Cu7Ni5 (No. 25), neutral V(Ni) defect (site 2 of 5), nickel-rich, 48 atoms/cell
functional: MACE-MPA-0 (machine-learned potential)
defect formation energy: 1.15 eV